DFT results

Q: What does Boltzmann equation in r2SCAN give for Al4 C1 O4 in Cmc2_1, No. 36?
A: The fraction of the phonon thermal conductivity carried by interband tunneling at room temperature (r2SCAN BTE) is 0.55 %, the r2SCAN Boltzmann-transport lattice thermal conductivity anisotropy (highest/lowest direction) at room temperature is 1.61, the κ_lat along the lowest-conductivity axis (T = 300 K, r²SCAN) is 37.1 W m-1 K-1, the r2SCAN BTE mode-averaged phonon linewidth normalized by frequency at room temperature is 0.39 % and the lattice thermal conductivity (κxx + κyy + κzz)/3 at room temperature (r2SCAN, BTE) is 47.73 W m-1 K-1.